H/Si(111) (initially one H atop each surface Si) with 3.5 × 10¹⁴ cm⁻² of added HF, recoil ejection of SiF3 from the surface, whole SiF3 group kicked along the outward surface normal, 1 Si–Si bond to the surface, group's Si atom 0.93 Å below the topmost atom, 1.15 nm² cell, 0 K / RPBE on r2SCAN geometries (remark: the same calculation in r2SCAN missed its lab check on differences between elements' cohesive energies) / E_removal (neutral SiF3 to infinite separation, unrelaxed): 2.78 eV